Calculated properties

Bi1 S3 Sb3 Te3 (Cm) by PBE+D3(BJ) → mh* (harmonic average over directions) 0.194 m0
Sn2SSe3 (Pm), sheet, 2 layers by rev-vdW-DF2 → mh* (harmonic average over directions) 0.417 m0
BiSb5Se3Te6 (Cm), sheet, 2 layers by PBE+D3(BJ) → mh* (harmonic average over directions) 0.273 m0
Cd4 Hg1 Mg1 Se6 (Cm) by AM05 → mh* (harmonic average over directions) 0.221 m0
Al1 Ga1 In2 P4 (P-42m) by rSCAN → mh* (harmonic average over directions) 0.244 m0
S1 Se3 W2 (C2/m), isolated sheet, 2 layers by rev-vdW-DF2 → mh* (harmonic average over directions) 1.157 m0
Cs1 O2 Rb1 (Imm2) by DFT (PBEsol) → mh* (harmonic average over directions) 1.782 m0, polycrystalline shear modulus in the Voigt-Reuss-Hill approximation 6.16 GPa, Hill Young's modulus EH 17.20 GPa
Ga1 In1 S2 (R3m), isolated sheet, 2 layers by PBE+D3(BJ) → mh* (harmonic average over directions) 3.599 m0